Relaxed structures from a DFT study of these cases:
- a Si vacancy with added H near the interface of HfO2/SiO2 on Si(001)
- a Si vacancy near the interface of HfO2/SiO2 on Si(001)

They can include metastable forms and reference structures, such as a clean host or a free molecule. Learned potentials proposed many of the starting structures, and made any amorphous part.

A periodic cell (H5Hf33O130Si121, net moment 1 μB), relaxed in r2SCAN:
289
Lattice="10.8885 0 0 0 10.8885 0 1.0762 -0.3654 37.9438" pbc="T T T"
O 2.807 2.722 0.141
O 8.268 8.107 0.193
Si 3.992 3.84 0.288
Si 9.421 9.253 0.262
Si 1.547 1.722 0.411
Si 1.957 7.029 0.374
Si 4.051 9.375 0.422
Si 7.157 6.959 0.488
Si 7.462 1.781 0.57
Si 9.129 3.564 0.609
Si 0.19 8.124 1.545
Si 2.77 0.038 1.615
Si 8.434 0 1.715
Si 5.618 2.759 1.657
Si 2.978 5.444 1.722
Si 5.582 8.176 1.739
Si 8.253 5.372 1.799
Si 10.938 2.745 1.851
Si 4.202 1.365 2.985
Si 9.725 6.78 3.006
Si 1.471 9.515 2.999
Si 6.977 9.555 3.048
Si 1.503 4.141 3.073
Si 4.289 6.788 3.129
Si 9.727 1.28 3.195
Si 6.867 4.088 3.158
Si 5.568 0.014 4.381
Si 2.848 2.715 4.395
Si 8.286 2.689 4.441
Si 0.151 5.468 4.446
Si 8.339 8.148 4.383
Si 2.854 8.173 4.383
Si 5.582 5.446 4.54
Si 0.191 10.816 4.499
Si 6.918 1.346 5.786
Si 1.507 1.356 5.821
Si 4.188 4.053 5.805
Si 9.658 4.076 5.782
Si 1.508 6.828 5.78
Si 6.991 6.814 5.82
Si 4.218 9.536 5.757
Si 9.668 9.485 5.809
Si 8.289 -0.016 7.135
Si 2.839 5.439 7.128
Si 5.591 8.188 7.134
Si 2.882 0.001 7.163
Si 5.577 2.708 7.15
Si 10.967 2.699 7.178
Si 8.326 5.423 7.187
Si 11.03 8.138 7.165
Si 4.257 1.349 8.529
Si 1.472 4.088 8.477
Si 6.932 4.052 8.532
Si 4.221 6.796 8.464
Si 9.685 6.79 8.549
Si 1.492 9.518 8.499
Si 6.966 9.525 8.52
Si 9.548 1.355 8.579
Si 10.978 -0.026 9.836
Si 2.884 2.767 9.808
Si 5.598 5.464 9.84
Si 2.859 8.127 9.833
Si 5.614 -0.02 9.898
Si 11.014 5.394 9.894
Si 8.317 8.167 9.896
Si 8.104 2.657 10.042
Si 1.519 1.353 11.057
Si 9.603 4.038 11.227
Si 4.216 4.151 11.165
Si 1.506 6.786 11.212
Si 6.957 6.79 11.239
Si 4.283 9.445 11.161
Si 9.64 9.548 11.286
Si 6.661 1.276 11.572
Si 2.954 0.048 12.344
Si 11.057 2.651 12.432
Si 2.961 5.527 12.598
Si 8.334 5.464 12.607
Si 5.677 8.179 12.633
Si 11.061 8.161 12.589
Si 8.292 -0.017 12.768
Si 4.559 1.282 13.545
H 6.226 3.263 13.5
Si 1.572 4.022 13.684
Si 1.685 9.551 13.707
Si 9.839 1.329 13.963
Si 9.747 6.78 13.97
Si 4.281 6.903 14.052
Si 7.136 4.207 14.203
Si 7.039 9.451 14.184
Si 2.86 2.514 14.896
Si 0.695 0.187 15.122
Si 11.03 5.17 15.092
Si 5.102 10.439 15.114
Si 3.321 8.779 15.189
Si 8.842 2.973 15.268
O 1.892 1.281 15.372
Si 5.882 5.814 15.383
Si 8.274 7.846 15.501
O 9.987 4.06 15.764
O 7.042 6.85 15.88
H 0.956 5.85 16.125
O 3.184 3.264 16.316
H 5.297 0.122 16.479
O 8.295 2.156 16.575
O 11.356 10.365 16.59
O 2.572 8.686 16.677
O 5.098 5.454 16.763
O 8.99 8.116 16.96
Si 1.381 9.396 17.544
O 6.574 3.609 17.825
Si 2.671 3.326 17.862
Si 7.931 2.746 18.037
O 1.156 3.957 18.013
O 10.144 5.927 17.979
Si 5.362 4.641 18.123
Si 9.876 7.515 18.189
O 11.299 8.278 18.195
O 2.715 1.837 18.467
O 9.3 3.497 18.527
O 3.893 4.123 18.602
Si 10.604 4.496 18.622
O 2.051 10.226 18.759
O 7.458 1.584 19.03
O 5.967 5.552 19.314
Si 2.144 0.766 19.519
O 9.091 7.74 19.621
O 0.647 1.302 19.889
O 6.726 10.103 19.991
O 10.833 4.742 20.198
Si 7.591 0.575 20.273
O 9.195 0.296 20.404
Si 6.433 5.192 20.823
O 3.023 0.647 20.864
Si 10.455 1.06 21.041
O 7.889 4.553 21.081
Si 9.258 8.005 21.217
Hf 6.05 8.825 21.315
O 5.338 4.159 21.466
O 6.428 6.674 21.507
O 10.416 8.981 21.582
O 7.16 1.211 21.684
O 3.313 5.778 21.664
Hf 9.794 4.493 21.798
O 10.085 2.441 21.889
O 4.196 8.254 21.876
O 7.912 8.579 22.038
O 9.386 6.597 22.074
O 1.598 7.715 22.146
O 2.891 3.169 22.182
Si 3.937 4.385 22.206
O 11.098 0.304 22.327
Si 3.064 7.207 22.366
O 5.447 10.294 22.584
Hf 3.196 1.063 22.79
O 11.338 4.833 23.142
Hf 0.742 9.254 23.119
Hf 7.631 6.649 23.322
O 2.633 9.981 23.276
Hf 6.625 0.864 23.559
O 4.948 1.977 23.592
O 1.633 1.833 23.738
O 6.514 5.031 23.825
Hf 10.477 1.561 23.946
O 3.881 4.625 23.861
O 8.905 4.881 23.942
O 8.453 2.003 24.019
O 3.391 7.232 24.043
O 5.927 7.636 24.032
Hf 4.48 9.213 24.126
Hf 1.888 3.846 24.18
Hf 10.466 6.05 24.731
O 11.502 7.846 24.653
O 10.671 10.623 24.726
O 8.765 7.467 24.785
O 6.255 10.161 24.906
Hf 7.55 3.628 25.013
Hf 5.083 5.95 24.987
O 3.753 0.356 25.062
O 11.034 3.09 25.256
O 1.415 5.499 25.468
O 6.622 1.688 25.559
Hf 4.581 2.219 25.731
O 2.754 3.027 25.905
O 5.628 4.032 25.93
Hf 2.192 7.335 26.01
O 3.749 8.791 26.029
O 6.729 6.294 26.329
O 3.794 6.042 26.508
O 8.636 9.782 26.524
O 9.821 6.009 26.605
Hf 6.854 -0.231 26.77
O 1.485 0.791 26.847
Hf 8.33 7.599 26.783
Hf 10.555 10.44 26.783
O 8.028 3.775 26.911
O 1.31 9.135 26.867
Hf 3.051 10.491 26.904
O 9.951 1.47 27.037
Hf 0.962 2.729 27.156
O 4.721 0.904 27.358
O 6.524 8.832 27.567
Hf 6.534 4.927 27.89
O 10 7.953 28.023
O 1.973 6.917 28.069
O 7.293 1.144 28.204
O 10.416 3.927 28.206
O 2.262 3.8 28.32
Hf 8.901 2.509 28.383
O 4.927 3.677 28.444
Hf 3.402 5.48 28.491
O 8.049 6.183 28.547
Hf 9.979 5.866 28.751
O 5.245 6.398 28.85
O 2.795 9.734 28.868
O 10.643 10.345 28.867
Hf 0.857 8.524 28.977
Hf 5.616 1.891 29.207
O 0.937 1.877 29.346
O 7.314 3.479 29.406
Hf 5.776 8.339 29.39
O 5.427 10.501 29.667
O 3.742 1.522 29.896
O 11.091 6.947 30.115
Hf 2.365 2.98 30.201
O 9.295 1.894 30.278
O 2.919 5.123 30.378
O 7.386 8.204 30.371
Hf 3.623 10.378 30.524
Hf 10.91 0.499 30.583
O 9.544 4.678 30.74
O 4.416 8.485 30.895
O 0.928 9.372 30.886
O 5.856 2.516 31.243
Hf 7.937 3.255 31.397
O 1.95 0.87 31.6
O 1.059 3.702 31.652
Si 7.714 8.406 31.94
Si 10.58 4.516 31.96
O 3.504 3.39 32.07
O 7.071 4.935 32.074
Hf 11.166 7.88 32.14
O 9.175 7.843 32.199
O 9.885 0.095 32.273
O 2.396 7.225 32.258
O 7.466 9.955 32.309
Si 4.832 2.608 32.514
Hf 2.518 5.196 32.456
O 7.813 1.711 32.623
O 11.238 5.827 32.624
O 3.209 9.846 32.702
O 6.503 7.595 32.76
Si 8.412 0.25 32.918
O 4.258 1.124 32.883
O 4.719 5.952 32.937
Si 2.744 0.484 32.992
Hf 4.054 7.963 32.963
O 9.756 3.604 33.062
Si 6.369 5.942 33.089
O 5.428 3.323 33.855
O 11.179 8.726 33.935
O 1.909 0.783 34.306
O 2.433 5.2 34.417
O 8.256 0.07 34.542
O 7.168 5.831 34.506
Si 9.966 3.442 34.725
O 3.407 7.616 34.819
O 11.49 2.887 35.068
O 9.237 7.463 35.242
O 3.467 2.532 35.329
O 8.769 2.514 35.25
O 9.62 4.915 35.283
Si 1.933 1.955 35.438
Si 5.093 2.794 35.377
Si 2.427 6.452 35.439
Si 10.734 8.136 35.362
O 6.181 1.567 35.514
Si 8.464 6.057 35.473
Si 7.794 1.243 35.552
O 11.807 6.981 35.722
O 5.408 3.791 36.631
O 10.775 9.21 36.612
O 1.825 1.26 36.899
O 2.837 5.875 36.906
O 7.832 5.983 36.968
O 8.129 0.78 37.054
H 10.685 3.613 37.219
H 5.775 9.583 37.155
O 4.042 7.877 37.892

A periodic cell (H5Hf33O130Si121, charge +1), relaxed in r2SCAN:
289
Lattice="10.8885 0 0 0 10.8885 0 1.0762 -0.3654 37.9438" pbc="T T T"
O 2.874 2.727 0.147
O 8.341 8.104 0.203
Si 9.482 9.261 0.238
Si 4.055 3.851 0.262
Si 2.028 7.041 0.344
Si 1.61 1.729 0.396
Si 4.132 9.381 0.388
Si 7.537 1.79 0.534
Si 7.22 6.961 0.475
Si 9.209 3.572 0.577
Si 0.269 8.139 1.514
Si 2.854 0.045 1.587
Si 5.702 2.771 1.623
Si 8.509 0.015 1.69
Si 3.051 5.46 1.697
Si 5.656 8.19 1.724
Si 0.121 2.758 1.838
Si 8.329 5.37 1.776
Si 4.304 1.37 2.947
Si 1.586 4.152 3.044
Si 9.811 6.783 2.963
Si 1.556 9.521 2.967
Si 7.063 9.566 3.02
Si 6.949 4.084 3.135
Si 4.365 6.797 3.104
Si 9.807 1.283 3.172
Si 2.959 2.733 4.346
Si 8.435 8.154 4.338
Si 5.662 0.02 4.362
Si 8.373 2.69 4.423
Si 0.237 5.481 4.417
Si 2.936 8.183 4.364
Si 5.665 5.451 4.504
Si 0.286 10.821 4.465
Si 1.644 1.358 5.748
Si 9.758 4.081 5.749
Si 4.311 9.537 5.735
Si 7.018 1.341 5.771
Si 4.27 4.076 5.782
Si 1.586 6.841 5.758
Si 7.088 6.813 5.76
Si 9.77 9.478 5.768
Si 2.978 0.009 7.138
Si 8.408 -0.033 7.101
Si 0.253 2.709 7.089
Si 5.658 2.72 7.109
Si 8.417 5.439 7.139
Si 2.923 5.468 7.127
Si 5.697 8.166 7.088
Si 0.233 8.147 7.158
Si 9.788 1.337 8.442
Si 4.348 1.37 8.496
Si 1.55 4.124 8.471
Si 7.023 4.062 8.464
Si 4.293 6.84 8.461
Si 9.762 6.792 8.524
Si 1.6 9.526 8.487
Si 7.067 9.487 8.462
Si 5.726 -0.039 9.791
Si 11.12 -0.023 9.848
Si 8.409 2.68 9.783
Si 2.955 2.76 9.815
Si 5.688 5.468 9.825
Si 11.082 5.422 9.903
Si 8.392 8.141 9.89
Si 2.979 8.206 9.877
Si 7.112 1.264 11.142
Si 1.623 1.38 11.128
Si 4.13 4.328 11.095
Si 9.646 4.053 11.21
Si 1.583 6.829 11.189
Si 6.994 6.785 11.25
Si 4.389 9.581 11.218
Si 9.74 9.526 11.251
H 6.179 2.206 11.825
Si 11.063 2.653 12.433
Si 3.182 0.261 12.484
Si 8.161 5.27 12.622
Si 5.692 8.187 12.629
Si 11.129 8.172 12.604
Si 8.357 -0.062 12.709
Si 2.931 5.56 12.684
Si 1.493 4.041 13.737
Si 1.748 9.69 13.708
Si 9.789 1.333 13.936
Si 9.656 6.748 13.879
Si 4.598 1.638 14.089
Si 6.649 3.808 14.143
Si 4.262 6.985 14.078
Si 6.999 9.468 14.164
Si 0.615 0.229 15.147
Si 2.7 2.604 15.096
Si 10.836 5.149 15.069
Si 8.607 2.893 15.214
Si 3.303 8.88 15.244
Si 5.165 10.516 15.282
Si 5.763 5.702 15.354
Si 8.206 7.775 15.444
O 1.715 1.375 15.536
O 9.68 4.084 15.61
O 7.083 6.61 15.671
H 0.711 5.766 16.171
O 3.006 3.434 16.448
O 11.227 10.307 16.541
O 8.168 2.116 16.577
H 5.518 -0.093 16.704
O 2.502 8.719 16.69
O 5.035 5.494 16.792
O 8.854 8.054 16.927
Si 1.271 9.4 17.541
O 6.446 3.591 17.804
Si 7.813 2.738 18.039
Si 2.555 3.412 18.006
O 10.008 5.923 17.995
O 1.028 3.992 18.11
Si 5.283 4.667 18.16
Si 9.755 7.512 18.187
O 11.187 8.269 18.158
O 2.648 1.902 18.547
O 9.182 3.499 18.505
O 3.808 4.21 18.693
Si 10.462 4.515 18.683
O 1.926 10.277 18.723
O 7.347 1.585 19.039
O 5.955 5.562 19.318
Si 2.051 0.786 19.547
O 8.987 7.771 19.614
O 11.446 1.322 19.911
O 6.643 10.103 19.995
O 10.693 4.775 20.242
Si 7.505 0.576 20.283
O 9.112 0.309 20.393
Si 6.379 5.202 20.845
O 2.93 0.614 20.881
Si 10.364 1.064 21.062
O 7.818 4.538 21.106
Si 9.185 8.016 21.218
Hf 5.982 8.833 21.338
O 5.272 4.17 21.46
O 6.376 6.687 21.518
O 10.367 8.972 21.556
O 7.089 1.213 21.694
O 3.244 5.777 21.668
O 10.009 2.443 21.91
Hf 9.7 4.486 21.865
O 4.13 8.252 21.87
O 9.302 6.607 22.071
O 7.853 8.605 22.052
O 2.84 3.161 22.183
Si 3.874 4.386 22.21
O 1.535 7.712 22.152
O 10.995 0.294 22.341
Si 3.001 7.206 22.372
O 5.362 10.311 22.595
Hf 3.145 1.054 22.807
Hf 0.674 9.249 23.121
O 11.285 4.84 23.158
Hf 7.576 6.673 23.345
O 2.561 9.976 23.288
Hf 6.566 0.866 23.574
O 4.894 1.986 23.606
O 1.572 1.824 23.733
O 6.463 5.041 23.821
O 3.824 4.628 23.863
Hf 10.418 1.552 23.972
O 8.396 2.008 24.026
O 8.851 4.893 23.956
O 3.336 7.234 24.047
O 5.868 7.649 24.036
Hf 4.416 9.218 24.14
Hf 1.832 3.841 24.184
Hf 10.423 6.052 24.749
O 11.454 7.844 24.66
O 10.622 10.612 24.739
O 8.726 7.478 24.797
O 6.206 10.161 24.91
Hf 7.49 3.632 25.019
Hf 5.031 5.95 24.986
O 3.703 0.352 25.058
O 10.988 3.091 25.263
O 1.371 5.496 25.479
O 6.571 1.688 25.57
Hf 4.533 2.221 25.74
O 2.704 3.023 25.904
O 5.576 4.033 25.927
Hf 2.146 7.333 26.014
O 3.705 8.789 26.04
O 6.692 6.286 26.323
O 3.752 6.043 26.511
O 8.589 9.785 26.533
O 9.777 6.007 26.618
Hf 6.802 -0.237 26.777
Hf 8.286 7.603 26.794
Hf 10.508 10.433 26.793
O 1.441 0.789 26.851
O 7.985 3.772 26.91
O 1.266 9.132 26.872
Hf 3.005 10.489 26.911
O 9.912 1.467 27.034
Hf 0.925 2.728 27.162
O 4.679 0.895 27.359
O 6.488 8.816 27.563
Hf 6.497 4.928 27.893
O 9.96 7.956 28.029
O 1.932 6.915 28.074
O 7.258 1.14 28.204
O 10.378 3.924 28.209
O 2.231 3.8 28.322
Hf 8.864 2.506 28.38
O 4.895 3.666 28.442
Hf 3.363 5.483 28.49
O 8.009 6.183 28.554
Hf 9.941 5.865 28.756
O 5.211 6.391 28.851
O 2.757 9.73 28.868
O 10.609 10.345 28.877
Hf 0.822 8.523 28.978
Hf 5.588 1.888 29.205
O 0.916 1.876 29.35
O 7.286 3.481 29.406
Hf 5.759 8.328 29.393
O 5.398 10.482 29.655
O 3.721 1.511 29.904
O 11.058 6.946 30.118
Hf 2.35 2.976 30.2
O 9.268 1.891 30.276
O 2.902 5.119 30.381
O 7.374 8.204 30.374
Hf 3.597 10.366 30.518
Hf 10.89 0.499 30.584
O 9.526 4.673 30.746
O 4.394 8.472 30.891
O 0.914 9.37 30.886
O 5.845 2.504 31.239
Hf 7.919 3.25 31.392
O 1.935 0.865 31.608
O 1.049 3.697 31.652
Si 7.702 8.412 31.941
Si 10.57 4.511 31.959
O 3.495 3.386 32.073
O 7.066 4.934 32.078
Hf 11.155 7.872 32.13
O 9.164 7.854 32.212
O 9.873 0.097 32.275
O 2.387 7.217 32.258
O 7.449 9.961 32.306
Si 4.823 2.601 32.51
Hf 2.506 5.191 32.452
O 7.802 1.717 32.637
O 11.227 5.821 32.626
O 3.203 9.841 32.699
O 6.493 7.597 32.763
Si 8.399 0.252 32.914
O 4.251 1.122 32.893
O 4.717 5.948 32.947
Si 2.738 0.478 32.991
Hf 4.049 7.958 32.952
O 9.758 3.594 33.067
Si 6.367 5.944 33.091
O 5.438 3.315 33.844
O 11.201 8.717 33.929
O 1.92 0.778 34.317
O 2.427 5.196 34.419
O 8.257 0.062 34.54
O 7.18 5.838 34.507
Si 9.979 3.439 34.721
O 3.409 7.62 34.818
O 11.504 2.885 35.076
O 9.256 7.465 35.248
O 3.485 2.54 35.339
O 8.789 2.51 35.265
O 9.635 4.911 35.285
Si 1.953 1.959 35.434
Si 5.112 2.795 35.365
Si 2.438 6.452 35.429
Si 10.756 8.133 35.352
Si 7.81 1.24 35.546
O 6.197 1.57 35.529
Si 8.482 6.058 35.461
O 11.822 6.98 35.746
O 5.443 3.806 36.61
O 10.806 9.224 36.594
O 1.864 1.269 36.906
O 2.877 5.879 36.894
O 8.16 0.767 37.048
O 7.865 5.99 36.969
H 5.862 9.587 37.126
H 10.787 3.648 37.206
O 4.125 7.88 37.869

A periodic cell (H5Hf33O130Si121, charge +1), relaxed in r2SCAN:
289
Lattice="10.8885 0 0 0 10.8885 0 1.0762 -0.3654 37.9438" pbc="T T T"
O 2.849 2.749 0.146
O 8.314 8.126 0.2
Si 9.46 9.28 0.235
Si 4.032 3.872 0.26
Si 2.003 7.059 0.348
Si 1.588 1.748 0.396
Si 4.103 9.403 0.392
Si 7.511 1.81 0.541
Si 7.197 6.98 0.473
Si 9.182 3.592 0.582
Si 0.241 8.16 1.517
Si 2.828 0.068 1.593
Si 5.674 2.797 1.625
Si 8.487 0.033 1.69
Si 3.029 5.478 1.7
Si 5.631 8.208 1.72
Si 0.098 2.779 1.837
Si 8.304 5.395 1.78
Si 4.272 1.399 2.951
Si 1.559 4.176 3.047
Si 9.783 6.808 2.97
Si 1.527 9.544 2.97
Si 7.034 9.587 3.019
Si 6.918 4.114 3.138
Si 4.337 6.82 3.105
Si 9.781 1.308 3.172
Si 8.402 8.179 4.348
Si 5.634 0.048 4.355
Si 8.341 2.714 4.417
Si 2.925 2.756 4.356
Si 0.209 5.507 4.417
Si 2.905 8.206 4.362
Si 0.256 -0.04 4.472
Si 5.636 5.482 4.515
Si 9.719 4.106 5.739
Si 4.281 9.571 5.723
Si 1.602 1.386 5.766
Si 6.987 1.367 5.77
Si 4.24 4.101 5.787
Si 7.055 6.849 5.782
Si 1.558 6.864 5.759
Si 9.739 9.504 5.775
Si 2.95 0.031 7.139
Si 8.373 -0.002 7.116
Si 5.636 2.739 7.113
Si 11.078 2.744 7.096
Si 2.892 5.496 7.119
Si 8.388 5.458 7.144
Si 5.652 8.226 7.097
Si 11.089 8.172 7.16
Si 4.282 6.865 8.444
Si 9.745 1.348 8.475
Si 4.314 1.398 8.498
Si 1.516 4.133 8.45
Si 6.99 4.088 8.474
Si 9.737 6.81 8.525
Si 1.575 9.544 8.487
Si 7.051 9.525 8.494
Si 8.349 2.717 9.848
Si 2.905 2.8 9.768
Si 5.639 5.509 9.783
Si 5.679 0.018 9.857
Si 11.102 -0.005 9.862
Si 11.07 5.443 9.889
Si 8.364 8.148 9.905
Si 2.95 8.208 9.861
Si 1.64 1.386 11.116
Si 4.226 4.213 11.106
Si 7.182 1.187 11.195
Si 9.672 4.062 11.219
Si 1.569 6.834 11.194
Si 6.982 6.756 11.243
Si 4.373 9.545 11.219
Si 9.729 9.526 11.25
H 5.128 3.292 11.854
Si 11.086 2.644 12.435
Si 3.177 0.229 12.475
Si 8.187 5.266 12.621
Si 2.943 5.54 12.61
Si 5.693 8.158 12.629
Si 11.125 8.167 12.604
Si 8.373 -0.089 12.78
Si 1.548 4.027 13.718
Si 1.773 9.645 13.709
Si 9.692 6.717 13.883
Si 9.846 1.311 13.951
Si 4.647 1.53 14.061
Si 6.771 3.768 14.133
Si 4.266 6.918 14.052
Si 7.007 9.408 14.184
Si 0.666 0.192 15.146
Si 2.754 2.568 15.066
Si 10.9 5.123 15.069
Si 8.684 2.864 15.238
Si 3.325 8.807 15.243
Si 5.788 5.653 15.326
Si 5.173 10.445 15.304
Si 8.233 7.723 15.445
O 1.767 1.344 15.513
O 9.759 4.054 15.633
O 7.107 6.557 15.659
H 0.769 5.767 16.162
O 3.053 3.387 16.427
O 8.236 2.079 16.595
O 11.267 10.294 16.551
H 5.524 -0.156 16.724
O 2.517 8.672 16.687
O 5.063 5.441 16.764
O 8.87 8.011 16.93
Si 1.299 9.37 17.544
O 6.505 3.576 17.784
Si 7.861 2.714 18.046
Si 2.596 3.37 17.986
O 10.049 5.894 17.993
O 1.074 3.964 18.101
Si 5.323 4.631 18.14
Si 9.779 7.479 18.189
O 11.205 8.248 18.16
O 2.675 1.86 18.528
O 9.229 3.47 18.52
O 3.853 4.16 18.674
Si 10.51 4.488 18.683
O 1.962 10.239 18.729
O 7.364 1.578 19.051
O 5.979 5.536 19.302
Si 2.08 0.756 19.542
O 9.009 7.739 19.613
O 0.587 1.294 19.904
O 6.664 10.087 19.993
O 10.737 4.756 20.242
Si 7.53 0.556 20.284
O 9.139 0.292 20.379
Si 6.397 5.188 20.833
O 2.958 0.597 20.878
Si 10.388 1.047 21.052
O 7.838 4.528 21.098
Si 9.204 7.998 21.215
Hf 5.997 8.821 21.338
O 5.29 4.16 21.454
O 6.39 6.674 21.504
O 10.383 8.959 21.55
O 7.122 1.185 21.7
O 3.26 5.764 21.664
O 10.028 2.428 21.898
Hf 9.721 4.472 21.855
O 4.143 8.24 21.861
O 7.87 8.586 22.047
O 9.324 6.592 22.071
O 1.549 7.699 22.149
O 2.858 3.148 22.177
Si 3.892 4.374 22.205
O 11.014 0.281 22.337
Si 3.016 7.194 22.366
O 5.376 10.299 22.594
Hf 3.162 1.044 22.804
Hf 0.689 9.237 23.116
O 11.298 4.826 23.155
Hf 7.59 6.658 23.336
O 2.576 9.964 23.285
Hf 6.581 0.852 23.576
O 4.912 1.975 23.602
O 1.587 1.815 23.729
O 6.475 5.031 23.819
O 3.838 4.616 23.859
Hf 10.433 1.543 23.964
O 8.411 2 24.025
O 8.865 4.879 23.951
O 3.35 7.224 24.042
O 5.881 7.638 24.025
Hf 4.428 9.208 24.138
Hf 1.847 3.832 24.181
Hf 10.433 6.042 24.744
O 11.464 7.835 24.657
O 10.632 10.605 24.735
O 8.734 7.466 24.791
O 6.215 10.15 24.912
Hf 7.504 3.623 25.016
Hf 5.043 5.942 24.983
O 3.714 0.346 25.054
O 11 3.08 25.26
O 1.381 5.487 25.476
O 6.584 1.679 25.57
Hf 4.544 2.214 25.736
O 2.715 3.015 25.903
O 5.588 4.025 25.924
Hf 2.155 7.325 26.012
O 3.713 8.781 26.036
O 6.698 6.283 26.321
O 3.762 6.035 26.507
O 8.597 9.779 26.53
O 9.787 6.001 26.614
Hf 6.811 -0.242 26.779
O 1.449 0.783 26.849
Hf 8.295 7.597 26.789
Hf 10.516 10.429 26.791
O 7.994 3.768 26.909
O 1.275 9.126 26.868
Hf 3.013 10.483 26.906
O 9.919 1.462 27.035
Hf 0.932 2.722 27.16
O 4.686 0.891 27.357
O 6.495 8.812 27.564
Hf 6.504 4.924 27.89
O 9.969 7.952 28.023
O 1.94 6.909 28.071
O 7.264 1.136 28.206
O 10.385 3.921 28.207
O 2.237 3.795 28.321
Hf 8.871 2.503 28.38
O 4.901 3.665 28.439
Hf 3.371 5.477 28.489
O 8.017 6.181 28.549
Hf 9.948 5.861 28.753
O 5.218 6.388 28.85
O 2.763 9.727 28.864
O 10.614 10.341 28.874
Hf 0.829 8.52 28.975
Hf 5.592 1.886 29.205
O 0.918 1.872 29.348
O 7.291 3.479 29.404
Hf 5.76 8.327 29.392
O 5.401 10.482 29.656
O 3.723 1.512 29.902
O 11.063 6.945 30.116
Hf 2.349 2.974 30.201
O 9.271 1.89 30.277
O 2.901 5.118 30.379
O 7.375 8.206 30.373
Hf 3.598 10.366 30.517
Hf 10.891 0.497 30.584
O 9.528 4.674 30.741
O 4.395 8.473 30.89
O 0.918 9.37 30.884
O 5.845 2.507 31.238
Hf 7.92 3.252 31.391
O 1.936 0.867 31.606
O 1.047 3.698 31.652
Si 7.702 8.412 31.941
Si 10.569 4.513 31.956
O 3.493 3.387 32.072
O 7.064 4.934 32.075
Hf 11.155 7.874 32.129
O 9.164 7.852 32.21
O 9.873 0.097 32.276
O 2.386 7.22 32.258
O 7.45 9.96 32.311
Si 4.822 2.604 32.509
Hf 2.506 5.193 32.452
O 7.801 1.717 32.634
O 11.226 5.823 32.623
O 3.203 9.845 32.699
O 6.491 7.597 32.76
Si 8.399 0.254 32.916
O 4.251 1.125 32.894
O 4.714 5.949 32.944
Si 2.738 0.482 32.99
Hf 4.048 7.96 32.951
O 9.752 3.6 33.064
Si 6.363 5.944 33.088
O 5.433 3.323 33.842
O 11.194 8.724 33.925
O 1.915 0.784 34.314
O 2.422 5.203 34.42
O 8.253 0.071 34.543
O 7.174 5.84 34.505
Si 9.971 3.447 34.719
O 3.405 7.626 34.817
O 11.495 2.892 35.072
O 9.247 7.473 35.245
O 3.476 2.547 35.336
O 8.78 2.52 35.262
O 9.629 4.92 35.283
Si 10.746 8.142 35.349
Si 1.944 1.966 35.431
Si 5.102 2.805 35.363
Si 2.43 6.461 35.428
Si 7.801 1.25 35.546
O 6.188 1.581 35.528
Si 8.475 6.065 35.459
O 11.814 6.991 35.743
O 5.427 3.818 36.608
O 10.791 9.234 36.591
O 1.849 1.28 36.903
O 2.863 5.892 36.898
O 7.854 6 36.967
O 8.145 0.785 37.052
H 5.83 9.609 37.128
H 10.754 3.665 37.207
O 4.094 7.903 37.874
